{"compound": "Zn3CdSSeTe2", "space_group": "Pmm2", "method": "MACE-MPA-0 (machine-learned potential)", "formation energy [eV/atom]": -0.57}
{"compound": "monoclinic ScGaAl6N8", "space_group": "C2/m, #12", "system": "nitrogen-site carbon (next to 4 Al and 2 Ga), 4.17% C-doped", "method": "WC", "remark": "doubtful: the moment doesn't fit the electron count, so bands are partly filled on this k-mesh", "total spin magnetic moment of the cell [μ_B]": 0.852, "maximum local spin moment [μ_B]": 0.277}
{"compound": "monoclinic TaNb2P3", "space_group": "Cm, #8", "system": "neutral niobium vacancy (site 4 of 4), 36-atom supercell", "method": "WC", "remark": "doubtful", "total spin magnetic moment of the cell [μ_B]": 0.350, "maximum local spin moment [μ_B]": 0.043}
{"compound": "monoclinic Cd5HgS6", "space_group": "Cm, #8", "system": "(010) surface plane, film 18.9 angstroms in thickness", "method": "DFT-r2SCAN", "⟨dNN⟩ [angstrom]": 2.518, "geometric slab thickness excluding atomic radii [angstrom]": 17.10, "minimum distance between any two atoms [angstrom]": 2.466}
{"compound": "delafossite InCuO2", "space_group": "R-3m", "system": "(10-10) surface, 4.8 Å film", "method": "MACE-MPA-0 (machine-learned potential)", "γ_surf [J/m²]": 1.22}
{"compound": "TiNiSi2", "space_group": "P4/mmm", "system": "Pd substituting for Ni, 25% Pd", "method": "DFT-PBE", "density of states N(E) averaged over approximately EF ± 0.4 eV [states/eV per atom]": 0.484}
{"compound": "rhombohedral Hf3SSe5", "space_group": "R3, #146", "method": "rev-vdW-DF2", "calculated E_gap [eV]": 0.44}
{"compound": "La3In", "system": "(111) surface slab, thickness: approx. 9 Å", "method": "DFT-HSE06", "calculated E_gap [eV]": 0.00}